Within GGA-PBEsol, Fe2Mn3Pt (P-3m1) ((0001)-plane biaxial strain: -3.6%) is found to have a magnetic moment per atom of 1.79 μ_B/atom. Within GGA-PBEsol, MgLa2CoO6 (R-3) (-0.8% uniaxial strain parallel to [0001]) is found to have a magnetic moment per atom of 0.10 μ_B/atom. Fe2PtPdNi2 (P4/mmm) was studied in GGA-PBEsol, where its magnetic moment per atom equals 1.23 μ_B/atom. Rb2MnBr4 (I4/mmm) was studied in rSCAN (remark: not the ground state), where its magnetic moment per atom equals 0.71 μ_B/atom.